DFT results

Q: What does r2SCAN+rVV10 give for Sr4Dy4AgCu2AuTe6Se6 (Pm)?
A: The density is 6.84 g cm⁻³ and the energy relative to competing phases is 38 meV atom⁻¹.

Q: What does HSE06 give for BiSbTe3 (P21/m)?
A: The theoretical minimum vertical gap between the valence and conduction bands is 0.66 eV.

Task: estimate the r2SCAN, at 300 K with vibrations result for B21O24N5 (P312).
Answer: phonon-corrected volume V at 300 K from the r2SCAN meta-GGA 25.86 A^3/atom

Task: estimate the r2SCAN+rVV10 result for Bi2Nb3Te5 (I-43m).
Answer: bulk elastic modulus 97 GPa

Task: estimate the HSE06 result for Tl2PdAs4Se6S2 (Cm).
Answer: theoretical VBM–CBM gap 1.70 eV

Q: What does r2SCAN give for LiBaN2 (Amm2)?
A: The largest atomic magnetic moment is 0.27 μB, the saturation magnetisation μ_0M_s is 0.00 T and the energy gain of the FM state over the most stable alternative spin configuration is -32 meV per magnetic atom.

Q: What does HSE06 give for Mg7Si2Bi2 (Fd-3m) (remark: without spin-orbit coupling)?
A: The theoretical VBM–CBM gap is 0.30 eV.

Task: estimate the r2SCAN result for a (103)-oriented surface of ordered In0.25Al0.75P (I-42m).
Answer: surface formation energy 1.15 J/m2

Task: estimate the r2SCAN+rVV10 result for AgBiSnSe3 (P3m1).
Answer: density 7.33 g cm⁻³, energy relative to competing phases 26 meV atom⁻¹ and cohesive energy Ec 3.24 eV per atom

Q: What does r2SCAN+rVV10 give for Cu3In (P63/mmc)?
A: The V/N is 13.6 A^3/atom.

Task: estimate the r2SCAN result for a (010)-oriented surface of YSbO4 (C2/c).
Answer: ionisation energy 7.63 eV

Task: estimate the r2SCAN result for MgTiTaN3 (C2/m).
Answer: hyperbolic window width ΔE 0.00 eV, CIE 1976 a,b chroma 42, CIELAB L* 73, a* (+ red, − green) 12, b* component in CIE L*a*b* color space 40 and minimum ħω_p over polarizations 3.72 eV

Q: What does r2SCAN+D4 give for ScBr2Cl (C2/m)?
A: The density is 3.46 g cm⁻³ and the energy relative to competing phases is 35 meV atom⁻¹.

Task: estimate the HSE06, with r2SCAN's spin-orbit correction result for MgInGaTe2Se2 (C2) (wavelength: 430, thickness: 400, diameter: 20, bias: 0.8, gap: HSE06, bands: semilocal).
Answer: theoretical energy gap of the photodiode's absorbing layer 1.85 eV

Task: estimate the a thermal average over PBEsol's bands (fitted to HSE06's) result for MoO3 (Ama2) (carriers: holes).
Answer: hole transport effective mass m*σ from HSE06 bands 1.651 m_0

Task: estimate the r2SCAN result for tetragonal rutile SnO2.
Answer: r2SCAN-calculated ε_inf 4.12
In the lab, SnO2 (P42/mnm) shows an electronic permittivity of 4 (rutile, directional average).